Simulation summary

Q: What does PET-MAD-S 1.6 (machine-learned potential) give for CaLa2SnN (P4/mmm)?
A: The lowest Γ-point phonon frequency excluding acoustic modes (imaginary reported as negative) is 77.50 cm-1.